- LaNiCu2Ga (space group Imm2): r²SCAN elastic tensor component C$_{44}$ 39.9 GPa, elastic tensor component C$_{55}$ 38.7 GPa, elastic tensor component C$_{66}$ 2.6 GPa